| compound | system | functional | remark | result |
|---|---|---|---|---|
| amorphous SiO2 with 4.1 OH/nm² | reaction [C7H5O2]* + HfCl4 → Cl* + [C7H5O2]HfCl3 at a full inhibitor layer of benzoic acid (bound by PhCOOH + OH* → C7H5O2* + H2O; 3.4 per nm²), slab cell with a surface area of 1.45 nm² | HSE06-D3(BJ)//r²SCAN+rVV10 | not checked against measurements; an unconfirmed saddle; one patch of a glass that a learned potential made; the slab has a lower form | ETS relative to the separated reactants 0.22 eV; surface reaction barrier starting from the adsorbed state 1.28 eV |
| clean (100) surface of TiN | reaction [C6H5N]H* + LaCp3 → [C6H5N]La(C5H5)2* + CpH (LaCp3 = tris(cyclopentadienyl)lanthanum) at a full inhibitor layer of aniline (bound by aniline → C6H6N* + ½ H2; 4.5 per nm²), less one molecule per cell,, slab cell with a surface area of 1.78 nm² | optB88-vdW//r²SCAN+rVV10 | not checked against measurements; from a constrained structure, not a true saddle | ETS relative to the separated reactants 1.86 eV; surface reaction barrier starting from the adsorbed state 3.07 eV |
| bare Ru(0001) slab | reaction Hf(MeCp)2Me2 → C14H19Hf* + H* (by C-H scission; Hf(MeCp)2Me2 = dimethylbis(methylcyclopentadienyl)hafnium) at a full inhibitor layer of butanethiol (bound by BuSH → C4H9S* + ½ H2; 5.7 per nm²), slab cell with a surface area of 1.57 nm² | r²SCAN+rVV10 | not checked against measurements; from a constrained structure, not a true saddle | ETS relative to the separated reactants 5.33 eV; surface reaction barrier starting from the adsorbed state 5.93 eV; ETS(inhibited) − ETS(uninhibited), each at its best site 8.05 eV |
| bare Cu(110) | reaction Ru(tmm)(CO)3 → Ru(tmm)(CO)2* + CO* (Ru(tmm)(CO)3 = tricarbonyl(trimethylenemethane)ruthenium), 1.08 nm² cell | rev-vdW-DF2//r²SCAN+rVV10 | r2SCAN+rVV10 missed its lab check on barriers; a higher saddle may lie on the way | ETS relative to the separated reactants -1.23 eV |
| amorphous HfO2 with 6.7 OH/nm² | reaction [C4H9S]* + HfCpCl3 → Cl* + [C4H9S]Hf(C5H5)Cl2 (HfCpCl3 = trichloro(cyclopentadienyl)hafnium) at a full inhibitor layer of butanethiol (bound by BuSH + OH* → C4H9S* + H2O; 3.3 per nm²), less one molecule per cell,, slab cell with a surface area of 1.19 nm² | ωB97M-V//r²SCAN+rVV10 | not checked against measurements; an unconfirmed saddle; one patch of a glass that a learned potential made | ETS relative to the separated reactants -0.44 eV; surface reaction barrier starting from the adsorbed state 1.22 eV |
| bare W(110) slab | reaction AlMe2(OiPr) → AlC4H10O* + CH3* (AlMe2(OiPr) = isopropoxodimethylaluminium) at a full inhibitor layer of butanethiol (bound by BuSH → C4H9S* + ½ H2; 6.1 per nm²), less one molecule per cell,, slab cell with a surface area of 1.48 nm² | rev-vdW-DF2//r²SCAN+rVV10 | not checked against measurements; the inhibitors move aside, over an unknown barrier; the reference layer relaxed to a lower form; the top may be a constrained point on the way into the layer | ETS relative to the separated reactants 0.77 eV; ETS(inhibited) − ETS(uninhibited), each at its best site 3.32 eV |